a polar Pca2_1 Hf$_{0.5}$Zr$_{0.5}$O$_{2}$(001) slab between the (110) faces of two molybdenum electrodes shorted together (8 cation planes thick, ordered alloy, bcc Mo strained to fit the film, abrupt single-domain model, polarization counted from cubic fluorite, with Al in place of the metal of the electrode's first plane at its top interface, polarized toward the top interface, at the interface that the polarization points toward) was studied in r2SCAN+rVV10 (remark: not checked against measurements), where its vertical distance between the outermost film cations and the electrode's surface plane equals 2.63 Å, its buckling of the first electrode layer equals 0.43 Å, its Bader charge per unit area of the electrode half nearer the interface equals 2.71 e/nm², its average Bader charge per O atom in the film's outermost O layer equals -1.48 e and its greatest out-of-plane protrusion of the film's O atoms past its interfacial cation layer equals 1.08 Å. Within r2SCAN+rVV10, a short-circuited Mo(110)/wurtzite Al$_{0.67}$Sc$_{0.33}$N(0001)/Mo(110) capacitor (8 cation planes thick, ordered alloy with zigzag chains of the rarer cation, bcc Mo strained to fit the film, abrupt single-domain model, with Ta in place of the metal of the electrode's first plane at its top interface, polarized toward the top interface, at the interface that the polarization points away from) (remark: not checked against measurements) is found to have a vertical distance between the outermost film cations and the electrode's surface plane of 2.55 Å, a buckling of the first electrode layer of 0.29 Å, a Bader charge per unit area of the electrode half nearer the interface of 3.35 e/nm², an average Bader charge per N atom in the film's outermost N layer of -2.01 e and a greatest out-of-plane protrusion of the film's N atoms past its interfacial cation layer of 0.85 Å.